Computed values

[r²SCAN on r²SCAN+rVV10 geometries] bare (111)-oriented copper surface, surface Cu atom (bonded to 9 Cu, and to Al of the adsorbate; level with the adsorbate-free surface's top heavy atom; one of 2 alike) beside intact adsorbed AlEt3, coverage = 1.14/nm2: Bader charge of Cu (ground state) = -0.14 e, Bader charge of Cu (with the core hole, counting its charge) = 0.37 e